Calculated properties

formula & case & theory & remark & initial-state In 1s core-level binding energy shift relative to the In average in the defect-free film [eV] & initial-state ΔBE(In 1s) vs. the same atom without the defect [eV] \\
\hline
low-density amorphous structure of InGaZnO₄ at 5.53 grams per cubic centimetre & In atom (bonded to 6 O; 3.34 Å from the defect) at an O vacancy (charge +2; the missing O was bonded to 2 In and 2 Zn; nearest metals In at 2.0 Å, Zn at 2.5 Å, In at 2.6 Å, Zn at 3.1 Å and Zn at 3.3 Å) & r²SCAN & not checked against measurements; a learned potential made the glass; includes a lasting rearrangement of the glass; without the cell's charged background, about 0.2 eV higher per unit of positive charge; with the core hole its sign may differ & -0.19 & 0.20 \\
amorphous In-Ga-Zn-O (In:Ga:Zn = 4:2:3) & In atom (bonded to 5 O; 3.78 Å from the defect) at an O vacancy holding one H (charge -1; as H on metal; the missing O was bonded to 1 In, 1 Ga and 2 Zn; nearest metals In at 1.4 Å, In at 2.1 Å, In at 2.1 Å, Zn at 3.0 Å and Ga at 3.4 Å) & r²SCAN & not checked against measurements; a learned potential made the glass; metals trap two of the electrons, and in HSE06 such forms are almost never as stable as charge +1; without the cell's charged background, about 0.2 eV higher per unit of positive charge; with the core hole its sign may differ & 0.01 & -0.08 \\
amorphous In2O3 & In atom (neighbours O at 2.03, 2.05, 2.06 and 2.12 Å; nearest metal In at 3.33 Å; 2.32 Å from the defect) at an O vacancy (charge +2; the missing O was bonded to 4 In; nearest metals In at 2.2 Å, In at 2.3 Å, In at 2.3 Å, In at 2.7 Å and In at 3.6 Å) & r²SCAN & not checked against measurements; a learned potential made the glass; includes a lasting rearrangement of the glass; without the cell's charged background, about 0.2 eV higher per unit of positive charge; with the core hole its sign may differ & -0.01 & -0.34 \\
amorphous In-Ga-Zn-O (In:Ga:Zn = 2:1:2) & In atom (bonded to 6 O; to 5 O without the defect; 3.87 Å from the defect) at interstitial H (charge -1; as H on metal; nearest metals Zn at 1.6 Å, In at 2.1 Å, Zn at 2.5 Å, Ga at 2.5 Å and Zn at 3.2 Å) & r²SCAN & not checked against measurements; a learned potential made the glass; usually not the lowest form at this charge; includes a lasting rearrangement of the glass; without the cell's charged background, about 0.2 eV higher per unit of positive charge; with the core hole its sign may differ & -0.24 & -0.07 \\
amorphous In-Ga-Zn-O (In:Ga:Zn = 4:1:1) & In atom (bonded to 6 O; 4.00 Å from the defect) at interstitial H (charge -1; as H on metal; nearest metals Zn at 1.6 Å, In at 1.8 Å, In at 3.0 Å, Ga at 3.2 Å and In at 3.2 Å) & r²SCAN & not checked against measurements; a learned potential made the glass; usually not the lowest form at this charge; without the cell's charged background, about 0.2 eV higher per unit of positive charge; with the core hole its sign may differ & -0.45 & -0.07 \\
amorphous In-Ga-Zn-O (In:Ga:Zn = 5:1:6) & In atom (bonded to 6 O; 2.66 Å from the defect) at an O vacancy holding one H (charge -1; as H on metal; the missing O was bonded to 2 In and 2 Zn; nearest metals Zn at 1.8 Å, In at 2.0 Å, Zn at 2.3 Å, In at 2.7 Å and In at 3.7 Å) & r²SCAN & not checked against measurements; a learned potential made the glass; it may ionize in a larger cell; metals trap two of the electrons, and in HSE06 such forms are almost never as stable as charge +1; without the cell's charged background, about 0.2 eV higher per unit of positive charge; with the core hole its sign may differ & 0.03 & -0.01 \\
amorphous In-Ga-Zn-O (In:Ga:Zn = 3:1:2) & In atom (bonded to 5 O; 4.00 Å from the defect) at an O vacancy (charge 0; the missing O was bonded to 2 In and 1 Ga; nearest metals In at 1.7 Å, In at 1.9 Å, Ga at 2.3 Å, In at 3.3 Å and In at 3.7 Å) & r²SCAN & not checked against measurements; a learned potential made the glass; it may ionize in a larger cell; with the core hole its sign may differ & 0.12 & 0.01 \\
amorphous In-Ga-Zn-O (In:Ga:Zn = 3:1:1) & In atom (bonded to 5 O; 2.83 Å from the defect) at interstitial H (charge -1; as a hydroxyl; nearest metals In at 2.5 Å, Zn at 2.7 Å, In at 2.7 Å, In at 2.8 Å and Zn at 3.1 Å) & r²SCAN & not checked against measurements; a learned potential made the glass; it may ionize in a larger cell; metals trap two of the electrons, and in HSE06 such forms are almost never as stable as charge +1; without the cell's charged background, about 0.2 eV higher per unit of positive charge; with the core hole its sign may differ & -0.23 & -0.06 \\
a-In-Zn-O (cation ratio In:Zn = 1:1) & In atom (bonded to 6 O; 2.89 Å from the defect) at interstitial H (charge -1; as a hydroxyl; nearest metals In at 2.6 Å, In at 2.6 Å, Zn at 2.7 Å, In at 2.7 Å and In at 2.9 Å) & r²SCAN & not checked against measurements; a learned potential made the glass; it may ionize in a larger cell; metals trap two of the electrons, and in HSE06 such forms are almost never as stable as charge +1; without the cell's charged background, about 0.2 eV higher per unit of positive charge; with the core hole its sign may differ & -0.36 & 0.08 \\
amorphous In-Ga-Zn oxide (In:Ga:Zn = 5:1:3) & In atom (with a share of the trapped electrons; neighbours O at 2.07, 2.22, 2.23, 2.36 and 2.42 Å; nearest metal In at 3.01 Å; 2.06 Å from the defect) at an O vacancy (charge 0; the missing O was bonded to 4 In; nearest metals In at 1.7 Å, In at 1.9 Å, In at 2.1 Å, In at 2.6 Å and Zn at 3.2 Å) & r²SCAN & not checked against measurements; a learned potential made the glass; it may ionize in a larger cell; with the core hole its sign may differ & 0.36 & 0.43 \\
amorphous In-Ga-Zn-O (In:Ga:Zn = 10:1:1) & In atom (bonded to 6 O; 3.26 Å from the defect) at interstitial H (charge -1; as H on metal; nearest metals Zn at 1.8 Å, In at 2.0 Å, In at 2.1 Å, Zn at 3.2 Å and In at 3.3 Å) & r²SCAN & not checked against measurements; a learned potential made the glass; usually not the lowest form at this charge; without the cell's charged background, about 0.2 eV higher per unit of positive charge; with the core hole its sign may differ & -0.26 & -0.08 \\
amorphous In-Ga-Zn oxide (In:Ga:Zn = 2:1:1) & In atom (bonded to 5 O; to 6 O without the defect; 2.24 Å from the defect) at an O vacancy (charge 0; the missing O was bonded to 2 In and 1 Ga; nearest metals Ga at 1.6 Å, In at 1.7 Å, In at 2.2 Å, Zn at 3.8 Å and In at 3.9 Å) & r²SCAN & not checked against measurements; a learned potential made the glass; with the core hole its sign may differ & 0.60 & 0.50 \\
amorphous In-Ga oxide (In:Ga = 2:1) & In atom (bonded to 5 O; to 6 O without the defect; 2.81 Å from the defect) at interstitial H (charge +1; as a hydroxyl; nearest metals Ga at 2.4 Å, In at 2.4 Å, Ga at 2.6 Å, Ga at 2.6 Å and In at 2.8 Å) & r²SCAN & not checked against measurements; a learned potential made the glass; includes a lasting rearrangement of the glass; without the cell's charged background, about 0.2 eV higher per unit of positive charge; with the core hole its sign may differ & 0.24 & 0.02 \\
a-In-Zn-O (cation ratio In:Zn = 5:1) & In atom (bonded to 6 O; 2.63 Å from the defect) at interstitial H (charge +1; as a hydroxyl; nearest metals In at 2.6 Å, In at 2.7 Å, In at 2.7 Å, In at 2.8 Å and In at 3.0 Å) & r²SCAN & not checked against measurements; a learned potential made the glass; without the cell's charged background, about 0.2 eV higher per unit of positive charge; with the core hole its sign may differ & -0.09 & 0.31 \\
amorphous In-Ga-Zn-O (In:Ga:Zn = 1:4:1) & In atom (bonded to 5 O; to 6 O without the defect; 3.17 Å from the defect) at interstitial H (charge -1; as a hydroxyl; nearest metals Ga at 2.6 Å, In at 2.7 Å, In at 2.8 Å, In at 2.9 Å and Zn at 2.9 Å) & r²SCAN & not checked against measurements; a learned potential made the glass; metals trap two of the electrons, and in HSE06 such forms are almost never as stable as charge +1; includes a lasting rearrangement of the glass; without the cell's charged background, about 0.2 eV higher per unit of positive charge; with the core hole its sign may differ & -0.03 & 0.29 \\
amorphous In-Zn oxide (In:Zn = 2:1) & In atom (bonded to 4 O and 1 H; to 5 O without the defect; 2.17 Å from the defect) at an O vacancy holding one H (charge +1; as H on metal; the missing O was bonded to 4 In; nearest metals In at 2.1 Å, In at 2.2 Å, In at 2.6 Å, In at 3.0 Å and In at 3.5 Å) & r²SCAN & not checked against measurements; a learned potential made the glass; without the cell's charged background, about 0.2 eV higher per unit of positive charge; with the core hole its sign may differ & 0.13 & 0.38 \\